Computed values

## GaNaTe2 [I4/mcm]
PET-OMat-S+D3(BJ) (machine-learned potential) results
ΔEf: -0.60 eV per atom

## 413 MAX phase AlN3Ti4
PET-OMat-S (machine-learned potential) results
ΔEf: -1.50 eV per atom

## BiLaLu2O6 [Pm]
RPBE results
remark: doubtful: it includes the strain energy of another functional's geometry
ΔEf: -2.62 eV per atom

## germanium nitride [P31c]
DFT-PBE results
remark: doubtful: it includes the strain energy of another functional's geometry
ΔEf: -0.04 eV per atom
experimental value: Ge3N4 (phase not stated): formation enthalpy = -15.1 kcal/mol (298 K)

## AsCaClMg [Pmm2]
PBE+SOC results
ΔEf: -1.34 eV per atom

## gallium phosphide [R-3m]
DFT-PBE results
ΔEf: -0.29 eV per atom
experimental value: GaP (sphalerite, F-43m): formation enthalpy = -24.8 kcal/mol, or -0.538 eV/atom (298 K, from cell with red phosphorus, emf)

## OSeTa [Pmn2_1]
DFT-PBE results
ΔEf: -1.41 eV per atom

## SnBeS2 [P4mm]
rSCAN results
remark: doubtful: it includes the strain energy of another functional's geometry
ΔEf: -0.29 eV per atom